Simulation summary

## wurtzite ZnS, iron-for-zinc substitution, 25% Fe
DFT-PBE results
total spin magnetic moment of the cell: 3.918 μ_B
maximum atom-resolved spin moment: 3.337 μ_B

## Al$_{2}$GaIn$_{2}$P$_{5}$ (Cm), neutral missing indium atom (site 2 of 2), 30-atom cell
PBEsol+D3 results
remark: doubtful
total spin magnetic moment of the cell: 0.907 μ_B